crystal  symmetry  system  method  remark  result  experimental value
Al2S3  I41md  -  PBEsol  -  computed largest Eg near the Fermi energy 2.998 eV; computed highest occupied to lowest unoccupied eigenvalue gap 2.998 eV  Al2S3 (wurtzite): band gap = 4.1 eV (298 K)
monoclinic YAu4  C2/m, #12  Cd dopant on an Au site (Cd_{Au}), 1 in 24  HSE06  -  substitutional energy 0.17 eV  -
monoclinic CuB2C8N8  C2/m, #12  atomically thin sheet, 2 layers  rVV10  -  VBM depth below vacuum 9.11 eV  -
trigonal Ba2SrFeSn2O9  P3m1, #156  -  HSE06  doubtful: the cell and its end members may not have kept one structure  ΔH_mix relative to Sr3FeSn2O9 (P-3m1) and Ba3FeSn2O9 (P-3m1) 1.829 meV per atom  -
tetragonal Fe3PtPdNi3  P4mm, #99  -  r2SCAN+rVV10  -  D(E) averaged from about 0.4 eV below to about 0.4 eV above EF 0.722 states/eV per atom; spin polarisation of the electronic states near the Fermi level -61.37 %; highest spin moment of any atom 3.251 Bohr magnetons  -
orthorhombic Al4N3P  Cmc21, #36  O dopant on a N site (O_{N}) (site 1 of 2), 1 in 18  HSE06  -  substitutional energy -1.32 eV  -
orthorhombic AgCu2Al (001)  Pmmn, #59  14.0 Å film  r2SCAN+SOC  -  electron work function 4.35 eV  -
tetragonal Ta2WB2 (100)  P4/mbm, #127  18.2 Å film  WC  doubtful: it includes the strain energy of another functional's geometry  surface formation energy 3.97 J/m²  -
hexagonal EuPdP  P63/mmc, #194  As dopant on a P site (As_{P}), 1 in 8  PBEsol  -  lattice parameter a 4.128 Å; c lattice constant 8.100 Å; ⟨dNN⟩ (dopant site, 3-fold coordination) 2.459 Å; ΔV/V (per-atom volumes) 0.916 %  -
rhombohedral UO2F2  R-3m, #166  atomically thin sheet, 2 layers  SOGGA  -  computed energy gap 2.35 eV  -
orthorhombic K2Na3LiNi2O4  C222, #21  -  PET-OMat-S (machine-learned potential)  -  V/N 16.1 Å³/atom  -
monoclinic BaSrBiCl  Cm, #8  -  PET-MAD-S 1.6 (machine-learned potential)  -  bulk elastic modulus 21 GPa  -
double perovskite Sr2CoNbO6  Fm-3m, #225  Cl dopant on an O site (Cl_{O}), 1 in 24  HSE06  doubtful  computed largest Eg near the Fermi energy 0.419 eV  -
Pb3CdSeTe3  Cm  (010) surface, 8.8 Å film  r2SCAN  -  VBM depth below vacuum 5.04 eV  -
rhombohedral InTeS2 (11-20)  R-3m, #166  7.5 Å film  r2SCAN  -  surface formation energy 0.36 J/m²  -
Ta3MnIr4  Cmmm  -  PBEsol  -  D(E) averaged from about 0.4 eV below to about 0.4 eV above EF 0.642 states/eV per atom; spin polarisation of the electronic states near the Fermi level 2.90 %; highest spin moment of any atom 1.427 Bohr magnetons  -
orthorhombic Cd3ZnSTe3  Amm2, #38  -  Stillinger-Weber (force field)  -  V/N 29.9 Å³/atom  -
orthorhombic SnZrS3 (010)  Pnma, #62  5.5 Å film  HSE06  -  mean nearest-neighbour distance 2.472 Å; geometric slab thickness excluding atomic radii 6.168 Å; shortest interatomic distance 2.385 Å  -
tetragonal Ba2SrCaTi4O12  I4mm, #107  -  PBEsol  -  maximum phonon frequency at Γ (simulation cell) 814.4 cm-1  -
rhombohedral Ru2Ir2CuAl3 (10-10)  R-3m, #166  4.9 Å film  r2SCAN  -  D(E) averaged from about 0.2 eV below to about 0.2 eV above EF 1.156 states/eV per atom  -
HfTe  P4/nmm  Mo substituting for Hf, 1 in 16  r2SCAN+D3(BJ)  -  substitutional energy 2.06 eV  -
trigonal MgBeSe2 (11-20)  P3m1, #156  5.8 Å film  PBE0@PBE  -  electron affinity (EA) 2.39 eV  -
rhombohedral ZnSnO3  R3m, #160  atomically thin sheet, 3 layers  r2SCAN+D3(BJ)  doubtful  electron work function 5.32 eV  -
trigonal CaMg5P4  P-3m1, #164  -  PET-MAD-S 1.6+D3(BJ) (machine-learned potential)  -  Voigt–Reuss–Hill shear modulus 42.02 GPa; E_Hill 103.3 GPa; elastic modulus C11 130.4 GPa; elastic modulus C12 45.99 GPa; elastic modulus C13 30.18 GPa; elastic modulus C33 106.2 GPa  -
orthorhombic Pd6MgIn  Cmmm, #65  -  r2SCAN  -  V/N 15.7 Å³/atom  -
monoclinic Na2MnSnO4  P2/m, #10  Al dopant on a Mn site (Al_{Mn}), 1 in 4  PBEsol  -  D(E) averaged from about 0.4 eV below to about 0.4 eV above EF 0.062 states/eV per atom; spin polarisation of the electronic states near the Fermi level -7.86 %; net spin magnetisation per cell 14.81 Bohr magnetons; highest spin moment of any atom 4.276 Bohr magnetons  -
orthorhombic BaZnO2 (100)  Pna21, #33  15.8 Å film  LDA  doubtful: it includes the strain energy of another functional's geometry  surface formation energy 0.64 J/m²  -
monoclinic Sc6GeTe4S  C2/m, #12  -  PET-OMat-S (machine-learned potential)  -  bulk elastic modulus 61 GPa  -
tetragonal CaIrAl4Si2  P4/mmm, #123  neutral Ir-on-Al antisite defect (Ir_{Al}), 32-atom cell, from the pure elements  OFR2  doubtful: it includes the strain energy of another functional's geometry  defect formation energy 0.14 eV  -
Ta2NbWC2  P3m1  (11-20) surface, 9.3 Å film  HSE06  doubtful: it includes the strain energy of another functional's geometry  surface formation energy 3.76 J/m²  -
Zr2TaSnSe8  -  neutral Se vacancy (V_{Se}) (site 4 of 8) in a sheet, 36-atom cell  r2SCAN  -  electron work function 5.21 eV  -
tetragonal La2PdCu3Al4  P-4m2, #115  neutral La-on-Cu antisite defect (La_{Cu}) (4-fold site), 40-atom cell  HSE06  -  D(E) averaged from about 0.4 eV below to about 0.4 eV above EF 0.498 states/eV per atom  -